Q: What does LC-ωPBE-D3(BJ)/SMD//B3LYP-D4 give for the aqueous reaction of OH⁻ and N(CH3)4⁺ with Si(NHSiH3)2(NH2)-NHSiH3 (a model cluster for Si3N4) that breaks the Si–N bond (associative mechanism, 3 additional explicit waters, preformed etchant complex at 1 mol/L) (remark: this method missed its lab check)?
A: The Gibbs energy of the reactant complex relative to the separated reactants (25 °C) is 25.5 kJ/mol, the Gibbs energy of the first transition state relative to the separated reactants (Si-O forms, 25 °C) is 47.5 kJ/mol, the Gibbs energy of the first intermediate relative to the separated reactants (adduct, 25 °C) is 24.9 kJ/mol, the Gibbs energy of the second transition state relative to the separated reactants (H transfer, 25 °C) is 41.4 kJ/mol, the Gibbs energy of the second intermediate relative to the separated reactants (adduct, 25 °C) is 42.2 kJ/mol and the Gibbs energy of the product complex relative to the separated reactants (25 °C) is -27.6 kJ/mol.

Task: estimate the ωB97M-V/C-PCM//B3LYP-D4 result for the aqueous reaction of water with the MoO3 model cluster MoO2(OH)-OMoO2OH that breaks the Mo–O bond (no added explicit water, 1 mol L⁻¹ etchant, hydrolytic cleavage path) (remark: this method missed its lab check; includes the metal's uptake of water; the metal may hold too few waters; forms with a further bridge, which can be much lower, were left out).
Answer: Gibbs energy of the reactant complex relative to the separated reactants (25 °C) 7.1 kJ/mol, Gibbs energy of the transition state relative to the separated reactants (Mo-O breaks, 25 °C) 24.2 kJ/mol and Gibbs energy of the product complex relative to the separated reactants (25 °C) 47.1 kJ/mol